DFT results

| Formula | Space group | Theory | Result |
|---|---|---|---|
| Tl2Ba2O3 | I213 | PBEsol, harmonic | lowest zone-centre optic phonon wavenumber calculated with PBEsol (negative when imaginary) 60 cm⁻¹; PBEsol maximum zone-center phonon frequency without the nonanalytic term 395 cm⁻¹; min ω_ph(q) over cell-doubling q (PBEsol, < 0 if imaginary) 38 cm⁻¹; most negative phonon frequency (PBEsol, 0 if no imaginary modes) 0 cm⁻¹; upper edge of the PBEsol phonon spectrum 457 cm⁻¹; ⟨ω_ph⟩ from PBEsol 159 cm⁻¹ |
| NbSiSb | P4/nmm, tetragonal | vdW-DF-cx | calculated band gap E_g 0.0 eV |
| MgHg5Zn2 | Amm2 | r2SCAN | average volume per atom 22 Å³/atom |
| Cs₂LiSbS₄ | I4̄2m, tetragonal | r2SCAN, of the electrons alone, at long wavelengths | birefringence δ 0.054; RI 1.982 |